Computed values

formula & case & functional & remark & result \\
\hline
H_i in a-In-Sn-Zn-O (In:Sn:Zn = 1:1:1) & mean over 3 sites with 1 In + 1 Zn around the site & HSE06 & a learned potential made the glass; not checked against measurements; in r2SCAN it would probably ionise first at some sites; a larger cell would probably lower r2SCAN's barrier at some sites & lowest barrier for a single H hop between metal atoms, charge state -1 1.67 eV \\
interstitial O2 in low-density a-InGaZnO4 (5.24 g/cm³) & mean over sites beside voids & r2SCAN & a learned potential made the glass; not checked against measurements; only 4 of 8 sites gave a value; it may sooner change its charge at most sites; a lower hop is often missed; one hop doesn't show how mobile it is; the sites that gave a value needn't be typical & lowest single-hop diffusion barrier for O2 (q = 0) 1.74 eV \\
interstitial O in non-crystalline In-Ga oxide of metal ratio In:Ga = 1:2 & mean over sites & r2SCAN & a learned potential made the glass; not checked against measurements; it may sooner change its charge at some sites; a lower hop is often missed & lowest single-hop barrier (charge -2, the spare oxide ion moves on) 1.03 eV \\
F on O's site in amorphous In-Zn oxide (In:Zn = 1:3) & mean over sites & HSE06 (relaxed in HSE06) & a learned potential made the glass; not checked against measurements; a lower hop is often missed; one hop doesn't show how mobile it is & minimum F jump barrier, charge state +1 1.62 eV \\